First-principles data

Ba2CaSeO6 (space group Fm-3m), (110) slab, 11.5 Å slab by HSE06 hybrid DFT -> electron affinity (EA) 2.57 eV
FeCoPBr (space group Pmm2) by DFT-LDA -> DOS near E_F (about ±0.2 eV) 0.698 states/eV per atom, mean magnitude of the group velocity on the Fermi surface 2.236 10⁵ m/s
ScCu3Ga2 (space group P63/mmc), Sc-site Mn, 1 of 6 replaced by r2SCAN meta-GGA -> unit-cell edge length a 4.133 Å, unit cell dimension c 11.59 Å, avg. dopant–NN distance (14 neighbors) 2.852 Å, relative change in volume per atom -0.861 %
RhAuCuZn (space group F-43m), (110) slab, 10.6 Å slab by HSE06 hybrid DFT (remark: doubtful: it includes the strain energy of another functional's geometry) -> γ_surf 1.45 J m-2
GeBi2Se4 (space group R-3m), neutral antisite Ge on the Bi sublattice, biaxially strained by +0.8% in the (0001) plane (ordered-cell indices), supercell of 28 atoms by DFT (PBEsol) -> DOS near E_F (about ±0.4 eV) 0.413 states/eV per atom
ThSi2-type yttrium disilicide, Y-site Sr, 1 of 10 replaced by rMS-RPBEl (remark: doubtful: it includes the strain energy of another functional's geometry) -> substitution energy E_sub 1.02 eV
CaMgScIn (space group F-43m), Mg-site Li, 1 of 8 replaced by HSE06 hybrid DFT -> substitution energy E_sub -0.04 eV
Ba2Sr2Se3Te (space group I4/mmm) by GLLB-SC -> m_e* 0.41 m_0
ordered In0.75Ga0.25Se0.5S0.5 (space group Cm), Se-site Bi (next to 1 Ga and 2 In), 1 of 6 replaced by r2SCAN+D3(BJ) -> net spin magnetization integrated over the cell 1 μ_B, maximum site-projected spin moment 0.270 μ_B
Ba4MnCuSi6 (space group Fmm2) by DFT (PBEsol) (remark: not the ground state) -> formation energy -0.37 eV per atom
BaMn2Bi2 (space group I4/mmm), (101) surface, 4.3 Å film by PBEsol+DMFT (remark: not the ground state) -> largest persistent d-electron local moment in the paramagnet 3.814 μ_B, instantaneous d-shell moment (maximum over sites) 3.903 μ_B
MgLa2Pt2Al3 (space group Cm) by HSE06 hybrid DFT (remark: doubtful: it includes the strain energy of another functional's geometry) -> formation energy -0.98 eV per atom